DFT-PBEsol run on Ti₅B₆ in #65 finished: heat of formation = -0.95 eV atom⁻¹